Computed values

rev-vdW-DF2 run on step in which adsorbed MoI4 and adsorbed SiCl3 react to give adsorbed MoI3 and adsorbed SiCl3I on Si-terminated Mo5Si3(110) (remark: this method puts whole depositions too far uphill) finished: energy change of the surface reaction, each species adsorbed on its own = -0.47 eV
optB86b-vdW on r2SCAN geometries run on cubic NbC [#225], Be replacing C (Be(C)) (remark: not checked against measurements) finished: dissolution energy of Be with bulk Be and diamond as reference states = 1.56 eV
r²SCAN run on amorphous In-Ga-O with In:Ga = 1:1, O atom (bonded to 3 In; 3.33 Å from the defect) at an O vacancy (charge 0; the missing O was bonded to 3 In and 1 Ga; nearest metals In at 1.7 Å, Ga at 1.8 Å, In at 2.2 Å, In at 2.6 Å and Ga at 3.0 Å) (remark: not checked against measurements; a learned potential made the glass; with the core hole its sign may differ) finished: O 1s binding energy shift in the initial-state approximation, relative to the O mean in the pristine film = -0.37 eV, initial-state ΔBE(O 1s) vs. the same atom without the defect = -0.11 eV
r²SCAN run on an O vacancy with added 2 H near the interface of monoclinic HfO2(001) on amorphous SiO2, 6.2 Å into the amorphous SiO2 from interface 1 (remark: one site in one model; the passivant doesn't stay bonded at the defect; includes a wider rearrangement of the stack; an unsure charge correction; the same calculation in HSE06 missed its lab check) finished: E_t − E_V (+4/0, m-HfO2) = 2.27 eV
ωB97M-V/C-PCM//B3LYP-D4 with no outer waters and a literature proton hydration energy run on aqueous-phase deprotonation [Ru(C2H8N2)2(H2O)2]³⁺ → [Ru(C2H8N2)2(OH)(H2O)]²⁺ + H⁺, ligand, in any protonation state: ethylenediamine (remark: the same calculation in ωB97M-V/SMD missed its lab check) finished: acid dissociation constant (pKa) at 25 °C = -6.3
r²SCAN run on amorphous In-Zn-O with In:Zn = 5:1, In atom (bonded to 5 O; 3.24 Å from the defect) at an O vacancy holding two H (charge +2; as one H on metal and a hydroxyl; the missing O was bonded to 2 In and 1 Zn; nearest metals Zn at 1.9 Å, In at 2.3 Å, In at 2.5 Å, Zn at 2.7 Å and In at 3.4 Å) (remark: such values missed their lab check, which had only other elements; a learned potential made the glass) finished: indium-115 quadrupolar coupling C_Q = -172 MHz, electric-field-gradient (EFG) asymmetry η = 0.35
r2SCAN+rVV10 run on bare α-Al2O3(0001), surface O atom (bonded to Al, and to W of the adsorbate; 0.8 Å above the adsorbate-free surface's top heavy atom) beside intact adsorbed WOCl4, coverage 0.73 per nm² (remark: partly dissociated, with a bond stretched by over 18%; at best metastable, as a reacted form is lower; a bond of the surface opens) finished: interatomic distance between bonded O and Al atoms = 1.88 Å, O(surface)-W(adsorbate) bond distance = 1.81 Å
r2SCAN-D4//ωB97X-D3(BJ) run on gas-phase ligand exchange SiH(N(CH3)2)3 + SiH2Cl2 → SiHCl(N(CH3)2)2 + SiH2ClN(CH3)2 (remark: not checked against measurements) finished: ΔH_rxn at 298 K = -21.9 kJ/mol
r2SCAN+rVV10 run on tetragonal (P42/nmc) ZrO2 with Y on 6.25% of the cation sites and H on 3.12% of the anion sites, stress-free, one quasi-random Zr30Y2O62H2 cell finished: effective CN of Y = 7.7, average bond distance of Y to its bonded neighbors = 2.300 Å, effective CN of Zr = 6.7, average bond distance of Zr to its bonded neighbors = 2.154 Å, effective CN of O = 3.4, average bond distance of O to its bonded neighbors = 2.162 Å
DD-r2SCAN run on orthorhombic HfO2 [#29], C replacing O (C(O)), oxygen site having 4 hafnium neighbours, mean distance 2.18 Å, excess of spin-up over spin-down worth 0 μB at charge +6 and 1 μB at charge +5, charge +6 relaxed to a metastable form (remark: it has rearranged away from the named sites; one charge is never the lowest (negative U); an unsure charge correction; a lower structure may be missing; such values missed their lab check) finished: vertical luminescence energy for conduction-band electron capture, initial defect charge +6 = 2.51 eV, Franck-Condon photoionization energy for hole release from charge +6 = 4.37 eV
DD-PBE0 on HSE06 geometries run on MgO, Ag replacing Mg (Ag(Mg)), charge +2, spin 1/2, about D4h symmetry, nucleus: Mg with 6 O at 2.04 to 2.11 Å, 4.28 Å from the atom with the most spin, mean of 2 alike (remark: the isotropic part lacks core polarization) finished: A_iso(²⁵Mg) = -0.92 MHz, ²⁵Mg axial hyperfine parameter b (A∥ = a + 2b) = -0.57 MHz
r²SCAN run on amorphous Ga-Zn-O with Ga:Zn = 2:1, O atom (bonded to 2 Ga and 2 Zn; 3.64 Å from the defect) at interstitial H (charge -1; as H on metal; nearest metals Ga at 1.6 Å, Zn at 2.1 Å, Zn at 2.8 Å, Ga at 2.9 Å and Zn at 3.5 Å) (remark: such values missed their lab check; a learned potential made the glass; usually not the lowest form at this charge; includes a lasting rearrangement of the glass) finished: ¹⁷O QCC (C_Q) = 3.13 MHz, electric-field-gradient (EFG) asymmetry η = 0.79
HISS run on Si dangling bond back-bonded to two Si atoms and one O atom near the interface of the HfO2/nitrided SiO2/Si(001) stack, 0.4 Å into the Si from interface 4, the lower (001) face of Si against SiO2, total charge 0, reaction: Si• + H2 → Si-H + H (remark: one path at one site in one model; the same calculation in HSE06 missed its lab check) finished: ΔE_rxn (separated reactants → separated products) = 0.81 eV
harmonic transition-state theory on r2SCAN+rVV10//rev-vdW-DF2 run on Si3H8* dissociation into SiH3SiH2SiH2* and H* on the Si-terminated (112) surface of tetragonal MoSi2 with 14.5 preadsorbed F atoms per nm², simulation cell of 1.24 nm² in the surface plane (remark: the same calculation in rev-vdW-DF2 missed its lab check on clean surfaces' barriers; the surface itself rearranges; the layer rearranges into a lower form than its reference; the layer has a lower arrangement that the search missed; the barrier may be far too high, as the path may not begin at the reactant's lowest pose; counts from the reactant's rearranged layer; the top may be too high, as its layer is in a higher form than the reactant's; may include a further rebuilding of the surface) finished: log₁₀ of the forward rate constant k_f (s⁻¹) at 200 °C = -5.3, log₁₀ of the forward rate constant k_f (s⁻¹) at 300 °C = -2.4, log₁₀ of the forward rate constant k_f (s⁻¹) at 400 °C = -0.3
HSE06 run on tetragonal ZrSiO4 [#141], pair made of Y replacing Zr and P replacing Si (Y(Zr)–P(Si)), charge +1, spin 1/2, about Cs symmetry, nucleus: O with 1 Si at 1.63 Å and 2 Zr at 2.15 to 2.27 Å, 2.72 Å from the atom with the most spin, mean of 2 alike finished: N_p↑ − N_p↓ in the atom's PAW sphere = 0.033 electrons
r2SCAN+rVV10 with PBEsol's Born charges and ε∞ run on Ba-site-substituted BaZrO3 in the perovskite structure (1 Zn per 8 f.u.), zero-stress geometry, space group P1, pseudocubic a ≤ b ≤ c, one domain, T = 0 K, clamped lattice (remark: this method missed its lab check; the cell is polar, so this may be a frozen ferroelectric's response) finished: isotropic average of the static dielectric tensor = 34.3, static relative permittivity along the a axis = 34.6, static relative permittivity along the b axis = 34.9, static relative permittivity along the c axis = 33.4
TASK on r2SCAN geometries run on CdTe (F-43m) at a substitutional Br doping level of 9.0×10²⁰ cm⁻³ (Te-site dopant fraction x = 6.25%), neutral dopants in a periodic supercell, lattice constants fixed at the undoped r2SCAN+rVV10 values, without SOC (remark: the same calculation in HSE06 missed its lab check; the Fermi level is uncertain; the sampled k-points may miss some valleys) finished: Fermi level position above the VBM = 2.904 eV, increase in the optical absorption threshold energy = 1.045 eV
HSE06 at r2SCAN's lattice run on 4H-SiC [P63mc], Mg on Si's site next to a vacancy of C, 4H polytype, charge -1, Cs symmetry, local vibrational mode: the 3rd highest of 3, mostly of atoms other than the defect's Mg, in a phonon gap (remark: its lab check passed, but had no case like this) finished: harm. freq. = 686 cm-1
r2SCAN ΔSCF on HSE06 geometries run on Al2O3/GaN(0001) interface, Ga atom (bonded to 4 N at 1.90 to 1.96 Å; 4.0 Å from the defect's centre; 3.5 Å into the GaN from the interface at the Ga face (0001) of GaN) at interstitial H (charge -1; 0.1 Å into the amorphous Al2O3 from the interface at the Ga face (0001) of GaN) in a stack (remark: atoms' shifts narrowly missed their lab check; one small model of the interface; the glass has partly ordered) finished: Ga 2p core-level shift relative to the mean binding energy inside defect-free GaN = -0.53 eV
r2SCAN + T-matrix and Boltzmann transport run on zinc-blende BP [#216], Ti interstitial (Ti(i)), defect charge +1, spin moment 3 μ_B, concentration 1·10²⁰ cm⁻³, neglecting scattering by free electrons and holes (remark: this method missed its lab check on dopants that give free carriers; leaves out scattering by the defect's spin or reorientation) finished: mean phonon-defect scattering rate τ⁻¹ at a frequency of 1.5 THz = 0.13 ns⁻¹, mean phonon-defect scattering rate τ⁻¹ at a frequency of 2 THz = 0.41 ns⁻¹, mean phonon-defect scattering rate τ⁻¹ at a frequency of 3 THz = 2.3 ns⁻¹, mean phonon-defect scattering rate τ⁻¹ at a frequency of 4 THz = 8.3 ns⁻¹, mean phonon-defect scattering rate τ⁻¹ at a frequency of 6 THz = 68 ns⁻¹, mean phonon-defect scattering rate τ⁻¹ at a frequency of 8 THz = 210 ns⁻¹
r2SCAN+rVV10 run on Mo(110) with no preadsorbed species, band of the antisymmetric C-H stretch of CH3 bonded to Si (2 modes per cell) at the reacting site before the step Cl* + SiMe3* → SiMe3Cl (earlier: SiMe3Cl dissociates at its bond to Cl), lateral cell size 1.1 nm² (remark: such values missed their lab check in r2SCAN+rVV10) finished: harmonic wave number of the lowest-energy mode in the band = 3083 cm-1, highest harmonic normal-mode frequency within the band = 3109 cm-1
r²SCAN run on amorphous mixed oxide of indium, gallium and zinc in the atomic proportions 5:1:6, O atom (bonded to 2 In and 1 Ga; 3.90 Å from the defect) at interstitial H (charge -1; as H on metal; nearest metals In at 1.8 Å, Ga at 2.2 Å, Zn at 2.6 Å, Zn at 2.7 Å and Ga at 2.9 Å) (remark: such values missed their lab check; a learned potential made the glass; usually not the lowest form at this charge) finished: ¹⁷O QCC (C_Q) = 5.06 MHz, electric-field-gradient (EFG) asymmetry η = 0.35
r²SCAN run on amorphous In-Ga-O with In:Ga = 1:5, H atom (neighbours In at 1.68 Å (which has 4 O), Ga at 2.17 Å (3 O); nearest O at 2.46 and 2.49 Å) at an O vacancy holding one H (charge -1; as H on metal; the missing O was bonded to 1 In and 2 Ga; nearest metals Ga at 1.4 Å, Ga at 1.6 Å, In at 2.4 Å, Ga at 2.8 Å and Ga at 3.4 Å) (remark: such values missed their lab check, which had only other elements; a learned potential made the glass; metals trap two of the electrons, and in HSE06 such forms are almost never as stable as charge +1) finished: quadrupolar coupling C_Q(²H) = 0.075 MHz, electric-field-gradient (EFG) asymmetry η = 0.17
HSE06 run on monoclinic InGaZnO4 [#10], pair made of a vacant Ga site and W replacing In (Va(Ga)–W(In)), Ga and Zn ordered in rows, charge -1, spin 1/2, on the In site with 6 O at a mean 2.19 Å, about C1 symmetry, nucleus: W with 6 O at 1.80 to 2.10 Å, part of the defect and with the most spin (remark: transition-metal guests' couplings missed their lab check; sensitive to the k-mesh; the orbital term is left out, and may be large; the isotropic part lacks core polarization; in a test radical the isotropic part was over 25% off the all-electron value) finished: axial hyperfine parameter b for ¹⁸³W (with A∥ = a + 2b) = -34.3 MHz